Computed values

According to GGA-PBE, cubic CdS (F-43m, #216) (at 2 GPa) has a m_h* (harmonic average over directions) of 0.289 m0, a G_Hill of 16.14 GPa, an aggregate Young's modulus Y (VRH) of 44.57 GPa, a C11 of 73.97 GPa and a C12 of 56.63 GPa. Experiment gives CdS (hexagonal, P63mc) at ambient pressure a shear modulus of 15 GPa (293 K, polycrystal average from single-crystal data) and a Young's modulus of 42 GPa (293 K, polycrystal average from single-crystal data). Experiment gives CdS (phase not stated) at ambient pressure a hole mass of 0.8 m_e (weighted average).